DFT results

(001)Si/SiO2 structure (model no. 2), Si atom (bonded to 3 Si at 2.35 to 2.39 Å; 0.0 Å from the defect's centre; 0.9 Å into the Si from the interface) at a Si dangling bond (backed by three Si, a centre of the Pb family) (charge -1; 0.9 Å into the Si from the interface) in a stack by r²SCAN ΔSCF on HSE06 geometries (remark: atoms' shifts narrowly missed their lab check; one small model of the interface; the frozen core made Si's shifts 12% too large in test molecules) → Si 2p core-level shift relative to the mean binding energy inside defect-free Si -1.48 eV